DFT results

PBEsol on HSE06 geometries run on cubic yttrium oxide, Cu incorporated on the Y sublattice, charge +2, spin 1, on the Y site with 6 O at a mean 2.28 Å, about C1 symmetry, nucleus: O with 1 Cu at 1.88 Å and 3 Y at 2.29 to 2.40 Å, 3.05 Å from the atom with the most spin (remark: a lower, rearranged state exists) finished: isotropic ¹⁷O hyperfine constant A_iso = -0.62 MHz, ¹⁷O dipolar hyperfine coupling T (A∥ = a_iso + 2T) = -2.67 MHz, ¹⁷O nuclear quadrupole coupling e²Qq/h = -6.66 MHz, net spin within the atom's Voronoi cell = 0.031 electrons
PBEsol on HSE06 geometries run on monoclinic zirconia (#14), Pd incorporated on the Zr sublattice, charge -3, spin 1/2, about C1 symmetry, nucleus: O with 4 Zr at 2.10 to 2.31 Å, 4.59 Å from the atom with the most spin finished: isotropic ¹⁷O hyperfine constant A_iso = -3.69 MHz, ¹⁷O dipolar hyperfine coupling T (A∥ = a_iso + 2T) = -1.18 MHz, ¹⁷O nuclear quadrupole coupling e²Qq/h = -0.72 MHz, net spin within the atom's Voronoi cell = 0.008 electrons
DD-PBE0 on HSE06 geometries run on HfSiO4 (I41/amd), La on Hf's site next to Ti on Hf's site, charge +1, spin 1, about C1 symmetry, nucleus: O with 1 Si at 1.66 Å and 2 Hf at 2.20 to 2.29 Å, 8.21 Å from the atom with the most spin finished: isotropic ¹⁷O hyperfine constant A_iso = -27.8 MHz, ¹⁷O dipolar hyperfine coupling T (A∥ = a_iso + 2T) = -29.7 MHz, net spin within the atom's Voronoi cell = 0.354 electrons
r2SCAN on HSE06 geometries run on α-quartz GeO2 (P3121), Hf on Ge's site next to interstitial H, charge 0, spin 1/2, about C1 symmetry, nucleus: O with 1 Ge at 1.72 Å and 1 Hf at 1.93 Å, 3.38 Å from the atom with the most spin (remark: this charge is never the stable one; in a test radical the isotropic part was over 25% off the all-electron value) finished: isotropic ¹⁷O hyperfine constant A_iso = -22.9 MHz, ¹⁷O dipolar hyperfine coupling T (A∥ = a_iso + 2T) = -1.30 MHz
PBEsol on HSE06 geometries run on quartz (silica) (#154), S–C defect pair (S_{O}–C_{Si}), charge +1, spin 1/2, about C1 symmetry, nucleus: O with 2 Si at 1.61 Å, 3.17 Å from the atom with the most spin finished: isotropic ¹⁷O hyperfine constant A_iso = -8.02 MHz, ¹⁷O dipolar hyperfine coupling T (A∥ = a_iso + 2T) = -3.04 MHz, ¹⁷O nuclear quadrupole coupling e²Qq/h = -5.02 MHz, net spin within the atom's Voronoi cell = 0.024 electrons
PBEsol on HSE06 geometries run on ordered Hf0.5Zr0.5O2 (#7), W–Ga defect pair (W_{Hf}–Ga_{Hf}), polar orthorhombic phase, Hf and Zr in alternate (001) planes, charge -2, spin 3/2, about C1 symmetry, nucleus: O with 2 Zr at 2.11 to 2.23 Å, 1 W at 2.19 Å and 1 Hf at 2.26 Å, 2.19 Å from the atom with the most spin finished: isotropic ¹⁷O hyperfine constant A_iso = -2.82 MHz, ¹⁷O dipolar hyperfine coupling T (A∥ = a_iso + 2T) = 1.61 MHz, ¹⁷O nuclear quadrupole coupling e²Qq/h = -1.87 MHz, net spin within the atom's Voronoi cell = 0.087 electrons
PBEsol on HSE06 geometries run on monoclinic hafnium oxide, Cu–Ba defect pair (Cu_{i}–Ba_{Hf}), charge 0, spin 1/2, about C1 symmetry, nucleus: O with 1 Cu at 1.93 Å and 3 Hf at 2.13 to 2.21 Å, 1.93 Å from the atom with the most spin finished: isotropic ¹⁷O hyperfine constant A_iso = -28.5 MHz, ¹⁷O dipolar hyperfine coupling T (A∥ = a_iso + 2T) = -20.0 MHz, ¹⁷O nuclear quadrupole coupling e²Qq/h = -3.51 MHz, net spin within the atom's Voronoi cell = 0.119 electrons
DD-PBE0 on HSE06 geometries run on antiferrodistortive strontium titanate, Ag incorporated on the Ti sublattice, charge -2, spin 1/2, about Ci symmetry, nucleus: O with 2 Ti at 1.88 to 2.01 Å and 2 Sr at 2.57 to 2.65 Å, 5.9 Å from the atom with the most spin, mean of 2 alike (remark: some of the distortion may be the host's own) finished: isotropic ¹⁷O hyperfine constant A_iso = -2.57 MHz, ¹⁷O dipolar hyperfine coupling T (A∥ = a_iso + 2T) = -0.71 MHz, ¹⁷O nuclear quadrupole coupling e²Qq/h = -0.75 MHz, net spin within the atom's Voronoi cell = 0.004 electrons
PBEsol on HSE06 geometries run on α-Al2O3 (R-3c), Ag on Al's site, charge 0, spin 1, about C3 symmetry, nucleus: O with 3 Al at 1.82 to 1.95 Å and 1 Ag at 2.04 Å, 2.04 Å from the atom with the most spin, mean of 3 alike finished: isotropic ¹⁷O hyperfine constant A_iso = -23.8 MHz, ¹⁷O dipolar hyperfine coupling T (A∥ = a_iso + 2T) = -15.2 MHz, ¹⁷O nuclear quadrupole coupling e²Qq/h = -3.25 MHz, net spin within the atom's Voronoi cell = 0.177 electrons
r2SCAN on HSE06 geometries run on β-gallium oxide (#12), Li–N defect pair (Li_{i}–N_{O}), charge +1, spin 1/2, on the O site with 3 Ga at a mean 1.87 Å, about C1 symmetry, nucleus: O with 3 Ga at 1.84 to 1.96 Å, 2.69 Å from the atom with the most spin (remark: in a test radical the isotropic part was over 25% off the all-electron value) finished: isotropic ¹⁷O hyperfine constant A_iso = -22.7 MHz, ¹⁷O dipolar hyperfine coupling T (A∥ = a_iso + 2T) = -10.4 MHz
DD-PBE0 on HSE06 geometries run on rutile SnO2 (P42/mnm), Al on Sn's site next to N on O's site, charge -1, spin 1/2, about C2v symmetry, nucleus: O with 1 Al at 1.97 Å and 2 Sn at 2.04 to 2.05 Å, 2.79 Å from the atom with the most spin, mean of 4 alike finished: isotropic ¹⁷O hyperfine constant A_iso = -2.78 MHz, ¹⁷O dipolar hyperfine coupling T (A∥ = a_iso + 2T) = -2.19 MHz, ¹⁷O nuclear quadrupole coupling e²Qq/h = 5.97 MHz, net spin within the atom's Voronoi cell = 0.010 electrons
DFT-HSE06 run on bixbyite In2O3 (Ia-3), Mo on In's site next to a vacancy of In, charge +1, spin 1/2, on the In site with 6 O at a mean 2.18 Å and the In site with 6 O at a mean 2.19 Å, about C1 symmetry, nucleus: O with 3 In at 2.16 to 2.30 Å, with the most spin (remark: this charge is never the stable one) finished: isotropic ¹⁷O hyperfine constant A_iso = -44.7 MHz, ¹⁷O dipolar hyperfine coupling T (A∥ = a_iso + 2T) = -129 MHz, ¹⁷O nuclear quadrupole coupling e²Qq/h = -14.3 MHz, electric field gradient asymmetry parameter = 0.18, net spin within the atom's Voronoi cell = 0.891 electrons, s-orbital spin population in the atom's PAW sphere = 0.012 electrons